First-principles data

According to rev-vdW-DF2, the band of the O-H stretch of hydrogen-bonded OH bonded to Si (the higher in wavenumber of 2 such; one mode per cell) at the reacting site before the step O-H* + Hf(NEtMe)4 → O-Hf(NEtMe)3* + HNEtMe on amorphous SiO2 with 4.1 OH/nm² (1.5 nm² surface cell) (remark: such values missed their lab check in r2SCAN+rVV10; one small patch, and a learned potential made the glass) has a harmonic wavenumber of 3445 cm-1.
At the DD-r2SCAN level, the indium-carbon pair (In_Si–C_i) in diamond cubic Si (global-minimum configuration found for each charge state) shows a lowest principal value of the elastic dipole (positive if it expands the crystal) (charge -1, Fermi level at the valence band top) of -1.1 eV, a middle principal value of the elastic dipole (positive if it expands the crystal) (charge -1, Fermi level at the valence band top) of 11.5 eV and a highest principal value of the elastic dipole (positive if it expands the crystal) (charge -1, Fermi level at the valence band top) of 23.1 eV.
At the r2SCAN + Boltzmann transport with a constant mean free path level, rhombohedral P (r2SCAN-optimized geometry) (remark: this method missed its lab check; without dispersion, so weakly bound layers or chains may lie too far apart; the mean Hall coefficient's sign depends on the scattering that is assumed; the bands' parts of the mean Hall coefficient nearly cancel, so unequal scattering could change even its sign) shows an ordinary weak-field Hall coefficient at 295 K (negative if electron-like) (field along a) of -1.29 ×10⁻¹⁰ m³/C, an ordinary weak-field Hall coefficient at 295 K (negative if electron-like) (field along c) of -10.4 ×10⁻¹⁰ m³/C and an ordinary weak-field Hall coefficient at 295 K (negative if electron-like) (averaged over directions) of -4.33 ×10⁻¹⁰ m³/C.
At the B2GP-PLYP-D3(BJ)//ωB97X-D3(BJ) level, gaseous Ga(CH2tBu)Cl2 (name: dichloro(neopentyl)gallium) (remark: not checked against measurements) shows an adiabatic ionization energy of 9.46 eV, an adiabatic electron affinity of 1.11 eV and an anion vertical detachment energy of 2.29 eV.
At the transition-state theory on optB88-vdW//r2SCAN+rVV10 level, the reaction ZrCp(NMe2)3 → ZrC11H23N3* (in which the surface's N-Si bond parts; ZrCp(NMe2)3 = (cyclopentadienyl)tris(dimethylamido)zirconium) on amorphous Si3N4 surface with 4.3 NH2 nm⁻² and 4.3 NH nm⁻² (1.16 nm² periodic slab, gas held at 10 Pa) (remark: r2SCAN+rVV10 missed its lab check on sticking probabilities; its edge-sharing tetrahedra may be unusually reactive; one patch of a glass that a learned potential made; the slab has a lower form; with estimated vibrations) shows a log10 of the rate constant of the reaction from the adsorbed state in s⁻¹ (250 °C) of -4.6.
According to ωB97M-V//ωB97X-D3(BJ), the gas-phase dissociation YCl2(SMe)⁺ → YCl2 + SMe⁺ (remark: not checked against measurements) has a dissociation energy at 0 K of 4.32 eV.
At the r2SCAN+rVV10 level, a freestanding (001)-oriented monoclinic HfO2 (P21/c) thin film with a thickness of 6 cation layers (zero adsorbate coverage) (remark: not checked against measurements) shows a surface energy (mean of both faces) of 2.0 J/m2, an energy relative to the bulk monoclinic (P21/c) phase of 557.6 meV per cation and a magnitude of the difference between its faces' vacuum levels of 0.00 eV.
According to r2SCAN+rVV10, one boron atom on defect-free free-standing hexagonal bilayer SiO2 (at its deepest site) has a computed gap between the filled and empty levels at Γ (in a periodic sheet of 84 atoms) of 1.56 eV.
According to RPBE//r2SCAN+rVV10, the reaction Al* + F* + HNMe2(g) → Al(NMe2)* + HF(g) at a top Al atom (originally bonded to 4 F and 2 O) on amorphous AlOF model (reconstructed surface, 1.39 nm² cell) (remark: not checked against measurements; one site of one small amorphous model) has a reaction energy of the ligand's uptake of 1.36 eV.
According to HISS, V_O + S near the interface of a-HfO2 on a-InGaZnO4 (z = 0.8 Å into amorphous InGaZnO4, with z = 0 at interface 1) (remark: one site in one model; the glass itself may hold the carrier; includes a wider rearrangement of the stack; the same calculation in HSE06 missed its lab check) has a transition level above valence band of amorphous InGaZnO4 (+2/0) of 3.23 eV.
At the DD-PBE0 on HSE06 geometries level, a nitrogen substitutional on oxygen in GaInO4Zn (P2/m) (Ga and Zn ordered in rows, charge +1, spin 1, on the O site with 2 Ga and 2 Zn at a mean 1.99 Å, about Cs symmetry, nucleus: In with 6 O at 2.14 to 2.21 Å, 4.59 Å from the atom with the most spin, mean of 2 alike) (remark: this charge is never the stable one) shows a quadrupole coupling eQVzz/h of ¹¹⁵In of 144 MHz and a net spin on the atom (in its Voronoi cell) of 0.000 electrons.
At the ωB97X-D3(BJ) level, gaseous MoCp(NH2)2⁻ (triplet, anion of: diamido(cyclopentadienyl)molybdenum) (remark: a ground state's spin is unsure) shows a shortest Mo-C distance (center to ligand) of 2.303 Å, a longest Mo-C distance (center to ligand) of 2.399 Å, a Mo-N distance (center to ligand) of 2.051 Å, a Cp-Mo-N angle of 136 degrees and a N-Mo-N angle of 88 degrees.
According to PBEsol, orthorhombic Pca2₁ Hf0.5Zr0.5O2 ((001) film, -2% biaxial strain, one Hf16Zr16O64 SQS) (remark: not checked against measurements) has a mean static permittivity (at fixed strain) of 22.6, a static permittivity normal to the film (at fixed strain) of 23.7, a mean optical permittivity of 5.34, a static permittivity along the long axis a (at fixed strain) of 19.8, a static permittivity along b (at fixed strain) of 24.2 and a static permittivity along the polar axis c (at fixed strain) of 23.7.
At the scalar-relativistic r2SCAN level, a free pair of neutral hydrogen and molybdenum atoms (lowest electronic state found, classical scattering, repulsive part of the potential, vs. center-of-mass energy) (remark: not checked against measurements) shows a momentum-transfer cross section (at 100 eV) of 1.09 Å², a momentum-transfer cross section (at 300 eV) of 0.513 Å², a momentum-transfer cross section (at 1000 eV) of 0.173 Å² and a momentum-transfer cross section (at 3000 eV) of 0.0544 Å².
At the transition-state theory on rev-vdW-DF2//r2SCAN+rVV10 level, the reaction O-H* + InCp → O-In* + CpH (first ligand exchange) on hydroxylated β-Ga2O3(010) with 5.8 terminal and 5.8 bridging OH/nm² (1.37 nm² supercell) (remark: r2SCAN+rVV10 missed its lab check on barriers) shows a log10 of the rate constant of crossing the barrier in s⁻¹ (from the adsorbed state, 300 °C) of 8.6 and a log10 of the rate constant of crossing the barrier in s⁻¹ (from the adsorbed state, 400 °C) of 9.2.
At the rev-vdW-DF2 level, the reaction H2* + Cl* → HCl* + H* on Si-terminated CoSi2(111) shows a H-H distance in the transition state (breaking bond) of 1.06 Å, a H-Cl distance in the transition state (forming bond) of 1.54 Å, a magnitude of the transition state's imaginary frequency (rigid slab) of 720 cm-1, a net Bader charge on the adsorbate in the transition state of -0.62 e and a zero-point correction to the forward barrier of -0.01 eV.
At the HSE06 ΔSCF on r2SCAN geometries level, a Ga atom (neighbours O at 1.82, 1.82, 1.89 and 1.89 Å; nearest metal In at 3.04 Å) in amorphous 10:1:1 indium-gallium-zinc oxide (non-defective cell, melt-quench realization 1) (remark: not checked against measurements; a learned potential made the glass) shows a core-level Ga 2p binding-energy shift (relative to its element's mean in the defect-free film) of 0.46 eV.
At the RPBE//rev-vdW-DF2 level, the loss of one H atom from a ligand of adsorbed Rh(acac)2 yielding Rh(CH3C(O)CHC(CH2)O)(acac)* and H* on Rh(211) (acac: acetylacetonate) shows an activation barrier from the adsorbed reactant of 0.61 eV.
According to transition-state theory on rev-vdW-DF2//r2SCAN+rVV10, the reaction Hacac → C5H7O2* + H* (by C-H scission; Hacac = acetylacetone (enol)) on Cu(111) (clean surface) (0.88 nm² periodic slab, gas held at 10 Pa) (remark: this method missed its lab check on sticking probabilities) has a log10 of the rate constant of the reaction from the adsorbed state in s⁻¹ (250 °C) of 2.4.
According to r2SCAN, helium hopping between interstitial positions in C (Fd-3m) (path: the lowest for long-range travel, charge 0) has a migration barrier of 2.26 eV.
At the HSE06 on r2SCAN geometries level, an H atom (of a hydroxyl; nearest O at 0.985 and 1.85 Å; its O has Zn at 1.99 Å (which has 4 O), In at 2.12 Å (6 O), In at 2.55 Å (6 O)) at interstitial H (charge +1; as a hydroxyl; nearest metals Zn at 2.5 Å, Zn at 2.7 Å, Ga at 2.8 Å, In at 2.8 Å and In at 2.9 Å) in amorphous 2:2:1 indium-gallium-zinc oxide (remark: such values missed their lab check, which had only other elements; a learned potential made the glass) shows a quadrupole coupling C_Q of ²H of 0.236 MHz and a field-gradient asymmetry η of 0.04.
At the transition-state theory on r2SCAN+rVV10 with RPBE's prefactor level, Co/Co(0001), single adatom at a B-type step (remark: this method missed its lab check on barriers; the prefactor is assumed, and may be tenfold off) shows a rate per path of descending the step by exchange (25 °C) of 1.8e+10 s⁻¹ and a rate per path of descending the step by exchange (100 °C) of 4.8e+10 s⁻¹.
According to LDA, Mg-doped wurtzite ZnO with Mg on 16.7% of cation sites (film orientation (0001), -2% biaxial strain, single quasi-random Zn40Mg8O48 supercell, mono-domain) (remark: not checked against measurements) has a piezoelectric constant e33 of 1.12 C/m², a piezoelectric constant e31 of -0.79 C/m², a piezoelectric constant e15 of -0.61 C/m² and a piezoelectric constant e31,f of a clamped film of -1.33 C/m².
According to r2SCAN-D4//ωB97X-D3(BJ), gaseous Ru(CO)(CNMe) (name: carbonyl(methyl isocyanide)ruthenium) (remark: a ground state's spin is unsure) has an electronic energy of the triplet relative to the singlet of 0.15 eV.